| Crystal | Case | Functional | Remark | Result |
|---|---|---|---|---|
| a shorted capacitor of tetragonal (P4mm) PbZr0.5Ti0.5O3 (001) between Al(001) electrodes | 16 cation planes thick, ending in (Zr,Ti)O2 below and PbO above, ordered alloy, fcc Al strained to fit the film, abrupt single-domain model, polarized toward the top interface, planes counted from the interface that the polarization points away from | r²SCAN+rVV10 | not checked against measurements; an electrode reconstructed | electronic density of states D(E$_{F}$) in cation layer 13 0.00084 per eV per cation; electronic density of states D(E$_{F}$) in cation layer 14 0.0024 per eV per cation; electronic density of states D(E$_{F}$) in cation layer 15 0.022 per eV per cation; electronic density of states D(E$_{F}$) in cation layer 16 0.17 per eV per cation |
| polar tetragonal (P4mm) PbZr$_{0.5}$Ti$_{0.5}$O$_{3}$(001) slab between the (001) faces of two short-circuited iridium electrodes | 17 cation planes thick, ending in PbO, ordered alloy, fcc Ir strained to fit the film, abrupt single-domain model, planes counted from the interface that the polarization points away from | r²SCAN+rVV10 | not checked against measurements | electronic density of states D(E$_{F}$) in cation layer 13 9.5e-05 per eV per cation; electronic density of states D(E$_{F}$) in cation layer 14 0.00092 per eV per cation; electronic density of states D(E$_{F}$) in cation layer 15 0.0022 per eV per cation; electronic density of states D(E$_{F}$) in cation layer 16 0.019 per eV per cation; electronic density of states D(E$_{F}$) in cation layer 17 0.082 per eV per cation |
| short-circuited capacitor of tetragonal P4mm PbTiO$_{3}$(001) with Ru-terminated RuAl(001) electrodes | 16 cation planes, TiO$_{2}$/PbO terminated (bottom/top), CsCl-type RuAl electrodes strained to the film, abrupt monodomain model, P pointing toward the top interface, planes counted from the interface P points away from | r²SCAN+rVV10 | not checked against measurements; the electrode is strained by up to 8.0% | electronic density of states D(E$_{F}$) in cation layer 13 0.0019 per eV per cation; electronic density of states D(E$_{F}$) in cation layer 14 0.0086 per eV per cation; electronic density of states D(E$_{F}$) in cation layer 15 0.056 per eV per cation; electronic density of states D(E$_{F}$) in cation layer 16 0.24 per eV per cation |